First-principles data

1. Tl4BiF7 (C2/m): r²SCAN+rVV10 conduction-band effective mass 0.61 m₀
2. ScPd$_{2}$Ga (P6$_{3}$/mmc, hexagonal): r2SCAN single-crystal elastic constant C11 193 GPa, single-crystal elastic constant C12 118 GPa, single-crystal elastic constant C13 99.3 GPa, single-crystal elastic constant C33 186 GPa, single-crystal elastic constant C44 30.1 GPa